{"formula": "O diffusion along the Σ3 (111)[1-10] symmetric tilt grain boundary in fcc Rh", "xc": "r2SCAN", "remark": "this method missed its lab check", "barrier to interstitial diffusion of O along [1-10] [eV]": 1.42, "barrier to interstitial diffusion of O along [11-2] [eV]": 1.42}
{"formula": "O diffusion along the (10-12)[1-210] symmetric tilt grain boundary in hcp Ru", "xc": "RPBE", "remark": "the same calculation in r2SCAN missed its lab check", "barrier to interstitial diffusion of O along [1-210] [eV]": 0.77, "barrier to interstitial diffusion of O along [10-1-1] [eV]": 2.20}
{"formula": "O diffusion along the Σ11 symmetric tilt grain boundary of fcc Cu with boundary plane (113) and tilt axis [1-10]", "xc": "r2SCAN", "remark": "this method missed its lab check", "barrier to interstitial diffusion of O along [1-10] [eV]": 0.74, "barrier to interstitial diffusion of O along [33-2] [eV]": 0.94}